Relaxed structures from a DFT study of an As vacancy near the interface of HfO2 on In-terminated InAs(001)

They can include metastable forms and reference structures, such as a clean host or a free molecule. Learned potentials proposed many of the starting structures, and made any amorphous part.

A periodic cell (As79H4Hf84In96O190, charge +3), relaxed in HSE06:
453
Lattice="12.2171 12.2171 0 -12.2171 12.2171 0 -0.5656 0.4822 28.2393" pbc="T T T"
O -11.357 12.977 0.042
O 0.859 12.975 0.042
In -0.193 2.78 0.225
In -0.204 14.989 0.228
In -6.322 15.491 0.194
In 5.898 15.525 0.188
In -3.597 6.911 0.397
In -2.914 11.895 0.449
In 9.323 11.919 0.433
In -3.615 19.101 0.401
In -9.344 12.377 0.679
In 2.88 12.388 0.666
In 2.728 6.536 0.766
In 2.722 18.761 0.773
As -1.563 7.973 1.625
As -1.573 20.176 1.619
As 1.199 4.635 1.729
As -4.873 4.951 1.7
As 7.366 10.799 1.748
As 1.191 16.855 1.731
As -4.839 17.107 1.707
As -4.856 10.794 1.784
As -7.712 8.039 1.864
As 4.515 8.031 1.875
As -1.844 13.834 1.855
As 10.377 13.847 1.857
As -7.648 13.908 1.925
As 4.566 13.932 1.916
As 1.33 10.759 1.998
As 1.341 22.937 2.003
In 2.888 3.237 3.24
In -3.357 3.366 3.195
In -0.322 6.236 3.201
In -3.206 9.294 3.248
In 8.992 9.3 3.195
In 2.883 15.468 3.25
In -0.333 18.446 3.212
In 5.869 6.293 3.324
In 12.036 12.36 3.323
In -3.37 15.492 3.266
In -6.342 6.369 3.368
In -6.249 12.325 3.418
In 5.985 12.33 3.359
In -0.224 12.356 3.361
In 2.855 9.294 3.463
In 2.893 21.512 3.504
As 1.349 1.71 4.816
As -1.781 4.736 4.823
As 4.336 4.775 4.85
As 1.27 7.691 4.832
As 7.52 7.777 4.83
As 10.461 10.801 4.849
As 1.342 13.937 4.808
As 7.393 14.022 4.817
As -1.787 16.942 4.824
As 4.326 17.022 4.84
As 1.259 19.91 4.829
As -4.741 7.836 4.856
As -1.78 10.848 4.864
As 4.402 10.918 4.948
As -4.771 13.928 4.888
As -7.793 10.853 4.968
In 9.305 12.778 6.021
In 5.605 8.964 6.092
In -0.16 3.255 6.325
In -0.238 9.278 6.319
In -0.211 15.425 6.336
In 2.764 6.21 6.399
In -3.262 6.29 6.362
In -6.251 9.324 6.44
In -9.359 12.418 6.374
In -3.263 12.376 6.409
In 2.762 12.401 6.404
In -6.361 15.43 6.353
In 5.876 15.545 6.377
In -3.29 18.413 6.407
In 2.805 18.494 6.414
In -0.151 21.527 6.364
As -1.657 1.717 7.946
As -4.831 4.824 7.907
As -1.735 7.783 7.905
As -10.825 10.8 7.88
As 1.296 10.801 7.87
As -7.877 13.942 7.926
As -1.696 13.892 7.891
As 4.273 14.018 7.863
As -4.83 16.933 7.913
As 1.255 16.983 7.926
As -1.712 19.971 7.868
As 4.376 20.008 7.905
As 1.263 4.748 7.98
As 4.327 7.727 7.964
As -4.742 10.84 7.981
In -3.254 3.312 9.334
In 2.8 9.317 9.434
In -0.223 12.311 9.409
In -6.352 12.372 9.403
In -3.224 15.433 9.375
In -0.141 24.494 9.383
In 2.821 3.228 9.473
In -0.242 6.323 9.501
In -9.321 9.291 9.479
In -3.226 9.264 9.497
In 2.765 15.517 9.488
In -6.327 18.428 9.467
In -0.196 18.502 9.518
In 5.858 18.53 9.49
In 5.488 12.744 9.743
In -2.859 21.081 9.891
As -4.774 13.916 10.826
As 7.488 13.946 10.834
As -10.95 13.872 10.922
As 1.267 13.876 10.912
As -1.816 4.798 10.976
As 4.289 4.816 11.022
As -4.809 7.782 11.044
As 1.315 7.834 11.049
As -1.586 10.699 10.991
As -7.79 10.809 10.979
As 4.393 10.757 10.982
As -1.816 17.01 10.975
As 4.293 17.051 11.018
As -4.852 19.933 11.098
As 1.325 20.054 11.057
As -1.525 22.958 11.058
In -3.29 12.245 12.212
In 8.893 12.217 12.257
In -6.243 15.497 12.326
In -0.299 3.191 12.389
In -9.39 12.339 12.391
In 2.787 12.347 12.417
In -0.293 15.408 12.398
In 5.977 15.552 12.359
In -3.305 6.287 12.619
In 2.778 6.336 12.647
In -6.257 9.348 12.62
In 5.973 9.365 12.68
In -3.303 18.422 12.683
In 2.787 18.558 12.666
In -0.044 9.348 12.772
In 0.028 21.546 12.846
As -7.729 13.876 13.683
As -2 13.905 13.729
As 4.496 13.875 13.664
As 10.21 13.9 13.724
As 1.241 4.59 14.01
As -4.49 10.776 13.963
As 7.738 10.751 14.013
As 1.255 16.799 14.015
As 7.352 16.912 14.147
As -1.642 7.65 14.178
As -7.925 7.956 14.184
As 4.277 7.953 14.179
As 1.483 11.035 14.25
As -4.905 16.872 14.153
As -1.627 19.842 14.182
As -10.702 11.065 14.266
In -6.212 12.346 15.129
In 5.999 12.348 15.128
In -9.126 15.389 15.235
In 3.099 15.379 15.239
In -0.429 0.422 15.322
In -0.42 12.65 15.321
In -0.69 5.535 15.517
In -3.682 14.926 15.514
In 8.528 14.934 15.509
In -0.672 17.729 15.524
In -6.632 18.314 15.497
In 5.589 18.312 15.497
In -2.775 9.407 15.766
In -2.7 21.516 15.883
In -8.976 9.719 15.966
In 3.23 9.728 15.964
O -1.14 10.797 16.041
O -1.124 22.995 16.047
O -2.126 4.123 16.108
O 3.909 4.915 16.054
O -2.129 16.344 16.12
O 3.92 17.12 16.057
O -7.078 10.819 16.228
O 5.129 10.823 16.224
O -5.526 13.909 16.435
O 6.681 13.913 16.428
O -9.52 13.947 16.597
O 2.711 13.933 16.597
O -0.158 1.966 16.793
O -0.147 14.201 16.787
H -4.041 9.319 16.926
H 8.126 9.34 16.889
O -2.791 13.92 17.19
O 9.414 13.926 17.186
O 1.574 9.271 17.31
O 1.575 21.483 17.317
O 5.626 6.334 17.634
O -1.333 8.364 17.559
O 5.626 18.552 17.635
O -1.351 20.586 17.55
O -0.432 5.376 17.68
O -3.778 6.545 17.652
Hf -0.261 10.125 17.745
O -0.427 17.594 17.685
O -3.777 18.776 17.65
Hf -1.509 3.228 17.826
O -8.085 9.058 17.815
O 4.131 9.057 17.809
Hf -1.504 15.441 17.831
Hf -0.233 22.365 17.76
Hf -10.765 13.92 18.031
Hf 1.457 13.911 18.028
Hf 3.867 5.301 18.07
Hf 3.87 17.519 18.071
Hf -6.534 10.37 18.185
Hf 5.679 10.37 18.184
O -11.427 11.942 18.301
O 0.79 11.946 18.298
Hf -6.371 14.043 18.274
Hf 5.844 14.042 18.274
O -7.518 15.588 18.3
O 4.7 15.588 18.305
O 2.282 3.927 18.549
Hf -1.977 6.725 18.499
O -4.68 11.399 18.526
O 7.534 11.398 18.526
O -7.298 12.297 18.493
O 4.917 12.296 18.493
Hf -1.979 18.929 18.51
O -2.099 10.897 18.608
O 10.114 10.892 18.604
O 2.284 16.148 18.551
O 2.295 6.546 18.688
O 2.297 18.764 18.692
Hf -3.137 12.716 18.807
Hf 9.078 12.716 18.801
Hf -5.131 6.814 18.993
O -5.307 8.889 18.999
O 6.91 8.891 19
Hf -5.134 19.034 18.993
O -2.471 4.593 19.136
Hf 2.581 8.684 19.089
O -2.468 16.819 19.139
Hf 2.585 20.899 19.096
O 0.11 3.095 19.193
O 0.114 15.309 19.198
O -4.655 14.257 19.259
O 7.561 14.253 19.257
Hf 0.773 5.169 19.437
Hf 0.779 17.384 19.441
O -2.185 2.127 19.639
O -2.186 14.351 19.641
O 0.466 9.616 19.675
Hf -3.579 9.966 19.725
Hf 8.635 9.969 19.731
O -9.61 13.526 19.675
O 2.61 13.53 19.675
O 0.467 21.833 19.684
O -9.32 10.604 19.758
O 2.898 10.603 19.754
O -3.197 7.784 19.86
O -3.196 20 19.862
O 4.358 5.133 20.041
O -0.463 6.866 19.966
O 4.36 17.353 20.043
O -0.461 19.088 19.965
O -4.975 5.086 20.079
O -4.974 17.305 20.076
O -7.889 7.929 20.193
O 4.329 7.927 20.187
O -6.881 10.467 20.241
O 5.336 10.467 20.239
Hf -8.732 15.448 20.222
Hf 3.487 15.449 20.222
Hf -3.749 15.729 20.319
Hf 8.468 15.727 20.316
Hf -10.994 11.499 20.426
Hf 1.217 11.497 20.41
O -7.158 14.122 20.414
O 5.06 14.12 20.414
Hf -7.979 12.14 20.454
Hf 4.235 12.14 20.455
O -0.484 12.531 20.583
O 11.736 12.528 20.584
O -3.212 11.851 20.735
O 9.006 11.852 20.735
O 2.141 4.908 20.984
O 2.145 17.124 20.989
Hf -0.683 2.38 21.104
O 1.832 7.86 21.101
Hf -0.68 14.597 21.107
O 1.832 20.074 21.108
O -1.999 9.537 21.236
O -1.999 21.754 21.241
Hf -0.064 8.42 21.267
Hf -0.063 20.635 21.273
O -0.291 4.542 21.388
Hf 3.459 6.518 21.414
O -0.29 16.762 21.389
Hf 3.462 18.734 21.42
O -5.342 7.314 21.471
Hf -6.605 8.916 21.499
Hf 5.61 8.915 21.496
O -5.341 19.531 21.468
O -4.548 9.773 21.695
O 7.669 9.773 21.698
O 1.214 2.527 21.843
O -9.572 12.181 21.825
O 2.639 12.179 21.82
O 1.214 14.747 21.846
O -6.422 12.359 21.907
O 5.793 12.357 21.907
O -2.495 3.247 21.981
O -3.341 5.865 22.048
Hf -3.347 7.963 22.012
O -5.245 15.517 22.019
O -2.494 15.462 21.983
O 6.971 15.516 22.021
O -3.341 18.08 22.047
Hf -3.347 20.179 22.013
Hf -1.652 11.515 22.086
Hf 10.565 11.515 22.087
O 0.39 10.452 22.169
O 0.395 22.67 22.173
Hf -5.317 5.317 22.325
O -8.49 15.124 22.263
O 3.728 15.121 22.264
Hf -5.318 17.535 22.325
O -7.222 17.838 22.515
O 4.995 17.833 22.521
Hf -6.706 14.191 22.593
Hf 5.512 14.19 22.59
O -1.055 1.173 22.704
O -1.363 7.455 22.652
O -1.048 13.389 22.707
O -1.364 19.671 22.654
Hf -1.658 5.103 22.805
O -7.992 8.063 22.781
O 4.221 8.065 22.775
Hf -1.658 17.319 22.807
Hf 1.415 4.468 22.875
Hf 1.416 16.685 22.881
O -6.637 10.111 23.23
O 5.578 10.111 23.227
Hf -5.076 11.417 23.164
Hf 7.138 11.416 23.165
Hf -9.893 13.681 23.222
Hf 2.323 13.677 23.218
O 2.726 5.89 23.305
O 2.726 18.106 23.311
O -3.192 12.258 23.41
O 9.025 12.252 23.417
O 0.082 5.634 23.824
O 0.081 17.851 23.827
O -3.615 8.071 23.974
Hf -2.391 14.169 23.976
Hf 9.825 14.171 23.979
O -3.618 20.286 23.976
O -1.139 3.522 24.127
O -1.38 10.633 24.052
O -8.135 13.286 24.101
O -5.519 13.293 24.084
O 4.08 13.28 24.101
O 6.698 13.294 24.082
O -1.136 15.738 24.127
O -1.377 22.849 24.052
O 1.89 3.171 24.321
O -5.345 5.354 24.342
O 1.895 15.385 24.323
O -5.347 17.569 24.34
Hf 4.513 6.159 24.424
Hf 0.716 10.606 24.379
O -11.197 12.654 24.358
O 1.024 12.654 24.363
Hf 4.515 18.379 24.429
Hf 0.721 22.823 24.381
Hf 4.255 9.26 24.549
Hf -7.959 9.263 24.556
O -2.386 5.749 24.681
O 0.377 8.602 24.706
O -9.477 10.591 24.713
O 2.738 10.588 24.713
O -2.388 17.964 24.681
O 0.376 20.819 24.708
Hf -1.631 7.843 24.802
Hf -1.632 20.057 24.804
O -3.834 15.245 24.899
O 8.382 15.249 24.899
O -4.469 10.545 24.965
O 7.742 10.542 24.967
O -6.465 7.828 25.063
O 5.752 7.827 25.058
O 3.184 7.659 25.263
O 3.183 19.879 25.267
O -8.085 16.776 25.424
O 4.132 16.781 25.435
O -1.592 13.171 25.523
O 10.627 13.171 25.523
Hf 9.598 11.208 25.648
Hf -0.63 4.825 25.706
Hf -4.743 8.59 25.715
Hf 7.472 8.586 25.716
Hf -2.615 11.21 25.659
Hf -0.633 17.039 25.709
Hf -3.963 4.888 25.871
Hf 6.997 14.049 25.949
Hf -3.966 17.098 25.871
O -2.527 9.141 26.041
Hf -8.306 12.257 25.993
Hf 3.909 12.253 25.988
Hf -5.215 14.044 25.952
O -2.528 21.358 26.04
Hf 1.341 7.39 26.105
O -7.183 10.445 26.055
O 5.032 10.439 26.051
Hf 1.341 19.604 26.106
O 1.373 5.36 26.182
O -0.686 6.832 26.241
O 1.371 17.574 26.18
O -0.688 19.047 26.243
Hf 2.536 3.689 26.287
O 0.221 11.126 26.328
Hf -11.887 13.239 26.288
Hf 0.326 13.235 26.29
Hf 2.533 15.906 26.288
O 0.229 23.346 26.329
O -9.796 13.662 26.522
O 2.422 13.656 26.534
O 0.273 3.143 26.567
O -4.126 6.766 26.62
O 0.27 15.358 26.57
O -4.129 18.979 26.621
O -3.999 12.713 26.659
O 8.217 12.72 26.653
O -6.938 13.479 26.686
O 5.279 13.473 26.681
O -2.173 4.347 26.971
O -5.315 15.863 26.97
O 6.902 15.866 26.97
O -2.177 16.563 26.97
H 2.892 6.729 27.43
H 2.875 18.939 27.432
O -5.301 8.912 27.659
O 6.904 8.898 27.665
O -2.132 11.176 27.678
O 10.085 11.178 27.671
O 0.994 8.458 27.761
O 0.984 20.676 27.759
O -8.703 11.501 27.863
O 3.521 11.496 27.866
O -8.837 16.284 27.988
O 3.375 16.277 27.994
In -0.397 10.04 28.177
In -7.037 10.123 28.208
In 5.163 10.1 28.195
In -0.394 22.264 28.167

A periodic cell (As79H4Hf84In96O190, charge +2, net moment 1 μB), relaxed in HSE06:
453
Lattice="12.2171 12.2171 0 -12.2171 12.2171 0 -0.5656 0.4822 28.2393" pbc="T T T"
O -11.347 12.974 0.044
O 0.864 12.975 0.042
In -0.186 2.778 0.233
In -0.2 14.99 0.233
In -6.317 15.509 0.211
In 5.899 15.525 0.2
In -3.6 6.908 0.403
In 9.319 11.914 0.439
In -3.615 19.109 0.407
In -2.916 11.896 0.452
In -9.348 12.368 0.7
In 2.877 12.381 0.681
In 2.73 6.538 0.77
In 2.72 18.762 0.777
As -1.564 7.972 1.627
As -1.576 20.185 1.629
As 1.202 4.636 1.735
As -4.867 4.946 1.71
As 1.19 16.857 1.734
As -4.844 17.129 1.73
As -4.855 10.791 1.789
As 7.366 10.8 1.759
As -7.713 8.04 1.867
As 4.514 8.035 1.875
As -1.846 13.837 1.855
As 10.377 13.845 1.857
As -7.647 13.91 1.927
As 4.563 13.932 1.921
As 1.329 10.752 2.009
As 1.328 22.938 2.023
In 2.892 3.239 3.248
In -3.355 3.352 3.216
In -0.321 6.237 3.209
In 8.992 9.301 3.222
In -0.333 18.451 3.217
In -3.202 9.291 3.258
In 12.018 12.365 3.349
In -3.367 15.5 3.271
In 2.88 15.469 3.259
In 5.871 6.327 3.359
In -6.341 6.367 3.374
In -6.246 12.328 3.424
In 5.981 12.334 3.375
In -0.225 12.357 3.366
In 2.864 9.291 3.479
In 2.892 21.51 3.512
As 1.353 1.711 4.821
As -1.779 4.737 4.828
As 1.27 7.692 4.838
As 1.334 13.94 4.809
As 7.39 14.018 4.831
As -1.789 16.95 4.831
As 4.326 17.024 4.842
As 1.258 19.91 4.838
As 4.34 4.779 4.855
As -4.738 7.83 4.862
As 7.501 7.821 4.872
As -1.774 10.845 4.871
As 10.442 10.815 4.874
As 4.39 10.924 4.947
As -4.767 13.93 4.891
As -7.79 10.853 4.972
In 9.208 12.714 6.125
In 5.68 9.101 6.222
In -0.165 3.248 6.329
In -0.22 9.288 6.337
In -0.205 15.436 6.342
In 2.778 6.223 6.404
In -3.269 6.276 6.378
In -6.25 9.32 6.444
In -9.359 12.416 6.381
In -3.257 12.377 6.413
In 2.787 12.439 6.411
In -6.354 15.435 6.359
In 5.841 15.514 6.388
In -3.29 18.434 6.405
In 2.801 18.484 6.421
In -0.164 21.527 6.365
As -1.656 1.717 7.949
As -1.732 7.782 7.904
As 1.335 10.798 7.873
As -7.874 13.943 7.928
As -1.686 13.889 7.893
As 4.333 13.957 7.901
As -4.824 16.942 7.913
As 1.281 16.958 7.943
As 7.392 17.005 7.907
As -1.708 19.971 7.878
As 4.382 19.999 7.906
As 1.39 23.015 7.881
As 1.268 4.751 7.976
As 4.334 7.74 7.968
As -4.738 10.838 7.982
In 5.877 12.333 9.3
In -3.26 3.275 9.372
In -0.2 12.299 9.398
In -6.347 12.372 9.402
In -3.218 15.434 9.369
In -0.147 24.495 9.384
In 2.821 3.232 9.474
In -0.24 6.321 9.502
In -9.318 9.287 9.473
In -3.221 9.26 9.5
In 2.837 9.321 9.477
In 2.819 15.461 9.483
In -6.327 18.439 9.466
In -0.186 18.494 9.514
In 5.871 18.508 9.479
In -2.918 21.144 9.837
As -4.769 13.919 10.824
As 7.443 13.878 10.763
As 4.452 10.793 10.936
As -10.949 13.873 10.921
As 1.28 13.865 10.91
As -1.815 4.798 10.975
As 4.291 4.818 11.022
As -4.805 7.771 11.039
As 1.315 7.83 11.049
As -1.576 10.697 10.987
As -7.789 10.807 10.977
As -1.805 17.003 10.973
As 4.303 17.036 11.011
As -4.846 19.933 11.095
As 1.334 20.047 11.053
As -1.533 22.959 11.051
In -3.272 12.253 12.201
In 8.893 12.251 12.223
In -6.24 15.5 12.324
In 5.98 15.485 12.299
In -0.299 3.194 12.389
In -9.39 12.338 12.387
In 2.844 12.34 12.371
In -0.279 15.4 12.389
In -3.305 6.276 12.623
In 2.78 6.34 12.649
In -6.259 9.334 12.61
In 5.949 9.369 12.64
In -3.291 18.429 12.668
In 2.8 18.546 12.655
In -0.033 9.345 12.773
In 0.021 21.541 12.825
As -7.731 13.879 13.679
As -1.987 13.902 13.731
As 4.505 13.866 13.672
As 10.215 13.901 13.725
As -4.5 10.79 13.943
As 1.239 4.594 14.012
As 7.74 10.756 13.975
As 1.259 16.797 14.011
As -4.896 16.876 14.147
As 7.335 16.881 14.109
As -1.646 7.656 14.179
As -7.918 7.946 14.184
As 4.286 7.952 14.18
As 1.512 11.041 14.223
As -1.626 19.848 14.183
As -10.703 11.057 14.257
In 6.014 12.34 15.126
In -6.219 12.35 15.128
In -9.131 15.389 15.233
In 3.103 15.372 15.231
In -0.419 0.424 15.314
In -0.392 12.643 15.308
In -0.693 5.542 15.517
In -3.677 14.929 15.505
In 8.531 14.942 15.501
In -0.667 17.733 15.519
In -6.629 18.312 15.495
In 5.597 18.291 15.486
In -2.799 9.448 15.717
In -2.737 21.571 15.818
In -8.976 9.715 15.958
In 3.231 9.729 15.956
O -1.138 10.799 16.034
O -1.132 23.005 16.043
O -2.126 4.129 16.111
O 3.913 4.91 16.057
O -2.123 16.345 16.115
O 3.921 17.114 16.056
O -7.076 10.818 16.226
O 5.139 10.819 16.225
O -5.529 13.907 16.436
O 6.684 13.907 16.433
O -9.519 13.945 16.596
O 2.707 13.934 16.596
O -0.158 1.968 16.792
O -0.149 14.195 16.788
H -4.01 9.319 16.931
H 8.152 9.329 16.907
O -2.798 13.928 17.19
O 9.412 13.932 17.186
O 1.574 9.273 17.309
O 1.574 21.484 17.314
O 5.626 6.333 17.636
O -1.317 8.359 17.575
O 5.63 18.545 17.629
O -1.345 20.587 17.554
O -0.431 5.376 17.683
O -3.776 6.544 17.654
Hf -0.267 10.117 17.738
O -0.426 17.596 17.683
O -3.778 18.769 17.652
Hf -1.509 3.229 17.825
O -8.086 9.059 17.812
O 4.129 9.059 17.807
Hf -1.504 15.442 17.827
Hf -0.247 22.353 17.75
Hf -10.766 13.915 18.029
Hf 1.454 13.909 18.027
Hf 3.868 5.3 18.069
Hf 3.871 17.517 18.067
Hf -6.536 10.37 18.183
Hf 5.678 10.37 18.182
O -11.427 11.942 18.302
O 0.791 11.946 18.302
Hf -6.371 14.042 18.274
Hf 5.844 14.039 18.272
O -7.518 15.587 18.303
O 4.701 15.587 18.305
Hf -1.975 6.726 18.501
O -4.681 11.4 18.524
O 7.534 11.399 18.525
O -7.3 12.296 18.494
O 4.915 12.295 18.493
O 2.284 16.148 18.549
Hf -1.977 18.937 18.502
O 2.283 3.928 18.55
O -2.099 10.9 18.605
O 10.115 10.898 18.605
O 2.295 6.546 18.689
O 2.298 18.765 18.689
Hf -3.137 12.717 18.803
Hf 9.077 12.719 18.798
Hf -5.132 6.813 18.988
O -5.306 8.889 18.992
O 6.91 8.891 18.998
Hf -5.133 19.033 18.993
O -2.471 4.591 19.138
Hf 2.579 8.686 19.085
O -2.469 16.815 19.136
Hf 2.583 20.9 19.091
O 0.11 3.094 19.195
O 0.113 15.311 19.197
O -4.656 14.256 19.261
O 7.559 14.253 19.259
Hf 0.773 5.168 19.437
Hf 0.778 17.385 19.438
O -2.185 2.126 19.64
O -2.185 14.348 19.641
O 0.466 9.616 19.674
Hf -3.578 9.966 19.721
Hf 8.636 9.97 19.726
O -9.61 13.526 19.675
O 2.61 13.532 19.674
O 0.466 21.834 19.68
O -9.318 10.602 19.759
O 2.899 10.602 19.756
O -3.198 7.785 19.861
O -3.196 20.002 19.86
O 4.358 5.133 20.041
O -0.463 6.862 19.973
O 4.36 17.354 20.04
O -0.462 19.087 19.965
O -4.974 5.088 20.08
O -4.974 17.305 20.078
O -7.888 7.93 20.192
O 4.33 7.928 20.188
O -6.879 10.467 20.241
O 5.336 10.468 20.24
Hf -8.733 15.448 20.221
Hf 3.487 15.449 20.219
Hf -3.748 15.729 20.316
Hf 8.468 15.727 20.316
Hf -10.996 11.499 20.417
Hf 1.215 11.496 20.404
O -7.16 14.12 20.417
O 5.059 14.12 20.416
Hf -7.98 12.139 20.456
Hf 4.234 12.14 20.455
O -0.484 12.532 20.586
O 11.736 12.529 20.587
O -3.211 11.851 20.732
O 9.005 11.852 20.733
O 2.141 4.908 20.984
O 2.144 17.125 20.986
Hf -0.684 2.382 21.104
O 1.832 7.861 21.102
Hf -0.682 14.598 21.105
O 1.832 20.075 21.105
O -2 9.538 21.235
O -1.999 21.755 21.239
Hf -0.064 8.421 21.266
Hf -0.064 20.636 21.269
O -0.292 4.541 21.391
Hf 3.458 6.519 21.413
O -0.291 16.763 21.39
Hf 3.461 18.735 21.416
O -5.342 7.316 21.474
Hf -6.605 8.917 21.5
Hf 5.61 8.916 21.496
O -5.341 19.533 21.468
O -4.549 9.774 21.695
O 7.668 9.774 21.697
O 1.213 2.527 21.844
O -9.574 12.181 21.823
O 2.637 12.181 21.818
O 1.212 14.747 21.845
O -6.423 12.358 21.91
O 5.793 12.358 21.908
O -2.496 3.249 21.981
O -3.341 5.867 22.049
Hf -3.347 7.965 22.012
O -5.247 15.518 22.022
O -2.495 15.464 21.982
O 6.969 15.517 22.022
O -3.341 18.082 22.047
Hf -3.347 20.181 22.011
Hf -1.653 11.517 22.085
Hf 10.564 11.517 22.086
O 0.388 10.452 22.169
O 0.392 22.669 22.171
Hf -5.317 5.318 22.325
O -8.491 15.125 22.265
O 3.726 15.123 22.263
Hf -5.317 17.535 22.325
O -7.221 17.84 22.515
O 4.995 17.835 22.518
Hf -6.707 14.191 22.594
Hf 5.51 14.191 22.59
O -1.057 1.175 22.705
O -1.364 7.458 22.654
O -1.051 13.391 22.707
O -1.364 19.673 22.653
Hf -1.659 5.104 22.807
O -7.993 8.064 22.781
O 4.221 8.066 22.776
Hf -1.659 17.32 22.807
Hf 1.414 4.469 22.876
Hf 1.415 16.686 22.878
O -6.638 10.111 23.233
O 5.578 10.111 23.229
Hf -5.077 11.418 23.168
Hf 7.138 11.417 23.165
Hf -9.894 13.681 23.222
Hf 2.321 13.678 23.217
O 2.725 5.891 23.304
O 2.725 18.108 23.307
O -3.194 12.259 23.408
O 9.024 12.253 23.417
O 0.081 5.633 23.826
O 0.08 17.85 23.826
O -3.616 8.074 23.975
Hf -2.395 14.17 23.977
Hf 9.824 14.171 23.982
O -3.618 20.288 23.974
O -1.141 3.523 24.129
O -1.382 10.634 24.053
O -8.135 13.284 24.1
O -5.519 13.295 24.087
O 4.079 13.281 24.099
O 6.698 13.295 24.083
O -1.141 15.74 24.129
O -1.379 22.849 24.053
O 1.888 3.171 24.321
O -5.346 5.355 24.342
O 1.891 15.386 24.322
O -5.347 17.57 24.341
Hf 4.513 6.161 24.422
Hf 0.714 10.607 24.379
O -11.2 12.654 24.356
O 1.022 12.654 24.361
Hf 4.513 18.38 24.425
Hf 0.719 22.823 24.38
Hf -7.96 9.263 24.558
Hf 4.254 9.262 24.551
O -2.387 5.75 24.682
O 0.376 8.603 24.709
O -9.479 10.591 24.712
O 2.736 10.589 24.712
O -2.389 17.967 24.682
O 0.375 20.82 24.709
Hf -1.632 7.843 24.803
Hf -1.632 20.059 24.803
O -3.836 15.248 24.902
O 8.381 15.249 24.9
O -4.471 10.546 24.968
O 7.742 10.544 24.968
O -6.466 7.828 25.064
O 5.751 7.828 25.059
O 3.183 7.661 25.264
O 3.181 19.879 25.267
O -8.087 16.776 25.419
O 4.129 16.78 25.426
O -1.592 13.172 25.523
O 10.628 13.171 25.524
Hf -0.632 4.825 25.709
Hf -4.744 8.59 25.718
Hf 7.472 8.586 25.718
Hf -2.615 11.211 25.662
Hf 9.599 11.209 25.651
Hf -0.635 17.041 25.709
Hf -3.964 4.887 25.874
Hf -3.966 17.1 25.875
O -2.528 9.141 26.042
Hf -8.311 12.258 25.996
Hf 3.905 12.255 25.99
Hf -5.217 14.046 25.956
Hf 6.997 14.049 25.951
O -2.53 21.358 26.04
Hf 1.34 7.39 26.108
O -7.188 10.443 26.061
O 5.029 10.44 26.054
Hf 1.339 19.606 26.11
O 1.372 5.359 26.184
O -0.687 6.832 26.242
O 1.37 17.575 26.181
O -0.689 19.048 26.243
Hf 2.538 3.69 26.287
O 0.219 11.127 26.328
Hf -11.883 13.239 26.29
Hf 0.327 13.236 26.291
Hf 2.534 15.906 26.287
O 0.229 23.347 26.33
O -9.796 13.668 26.512
O 2.421 13.661 26.526
O 0.269 3.142 26.571
O -4.127 6.766 26.622
O 0.268 15.359 26.571
O -4.131 18.981 26.626
O -3.999 12.716 26.66
O 8.217 12.721 26.655
O -6.937 13.472 26.685
O 5.279 13.47 26.68
O -2.176 4.349 26.971
O -5.316 15.866 26.976
O 6.9 15.866 26.971
O -2.18 16.567 26.969
H 2.888 6.729 27.431
H 2.871 18.943 27.434
O -5.303 8.911 27.661
O 6.905 8.903 27.665
O -2.133 11.178 27.679
O 10.085 11.179 27.672
O 0.993 8.459 27.762
O 0.982 20.679 27.762
O -8.711 11.504 27.866
O 3.516 11.5 27.866
O -8.829 16.287 27.985
O 3.381 16.284 27.987
In -0.396 10.043 28.184
In -7.04 10.123 28.214
In 5.166 10.108 28.201
In -0.393 22.268 28.176
